DFT results

With r2SCAN+rVV10, we obtain for a top Sc atom (originally bonded to 5 F) carrying 1 DME (DME = 1,2-dimethoxyethane) on fivefold-coordinated site on ScF₃(100) (1.62 nm² cell) (remark: includes a rearrangement of the surface) a net Bader charge on the Sc atom of 2.27 e, a total Bader charge of the ligands of 0.14 e, a displacement of the Sc atom away from the surface of 0.05 Å, a shortest Sc-surface bond distance, d_min of 1.96 Å and a number of remaining Sc–surface bonds of 5.